Simulation summary

According to r2SCAN+rVV10, PbSr3S4 in Pm-3m has a net magnetization of 0.00 Bohr magnetons per atom.
According to HSE06+D3, diselenium pentoxide in P2_1/c has a formation enthalpy of -0.49 eV/atom. In the lab, it shows a formation enthalpy of -97.6 kcal/mol (298 K).